DFT results

crystal	case	theory	remark	result
a-Al₃O₃N	reaction Al-O + NH3 → Al-NH2 + H-O of one molecule with one Al-O bond, at one 1.98 Å bond picked for a low transition state, with the attacked Al bonded to 4 O and 1 N, and the leaving O to 3 Al at angles of 89° and 138° to the bond, with the molecule beside it, before it reacts	r²SCAN+rVV10	a learned potential made the glass; other bonds change too	Bader effective charge of the Al being attacked 2.48 e; partial charge (Bader) on the leaving O -1.67 e; q_Bader(N of the molecule) -1.50 e; net atomic charge of the transferred H from Bader analysis 0.43 e
a-LaAlO₃	reaction Al-O + H2S → Al-SH + H-O of one molecule with one Al-O bond, at one 1.73 Å bond picked for a low transition state, with the attacked Al bonded to 4 O, and the leaving O to 2 Al and 1 La at angles of 114° and 138° to the bond, in the product	r²SCAN+rVV10	a learned potential made the glass; other bonds change too; the attacked bond doesn't fully break	Bader effective charge of the Al being attacked 2.49 e; partial charge (Bader) on the leaving O -1.53 e; q_Bader(S of the molecule) -0.88 e; net atomic charge of the transferred H from Bader analysis 0.63 e